formula  space group  functional  remark  atomic volume [A^3/atom]
AgAuCu2In8  I4/mmm, No. 139  DFT-HSE06  -  22.6
K2PdS2  Cmc21, No. 36  PET-OMat-S (machine-learned potential)  -  25.6
AuAgCl5  C2/m  vdW-DF-cx  doubtful: it relaxed to a cell whose proportions differ from the given one's by over 8%  26.7
Ga3Al3P2Sb4  Cm, No. 8  PET-OMAD-S (machine-learned potential)  -  25.7